{"compound": "Ga dangling bond (backed by three N) with added OH near the interface of HfO2 on GaN(0001)", "system": "HfO2/GaN interface 1, gallium-polar (0001) orientation of the GaN, 0.7 Å into the GaN", "method": "DFT (r2SCAN)", "remark": "one site in one model; shallow levels aren't counted; a lower structure may be missing; the passivant also bonds to other atoms; its depth differs with its charge", "charge state stable throughout the band gap of GaN [e]": 0.00}